At the PBEsol at r2SCAN's lattice level, a H interstitial defect complexed with a substitutional Pd dopant in Si (q = 0, point group C1) shows a H–Pd bond length at the defect (64-site supercell, single k-point) of 1.668 angstrom.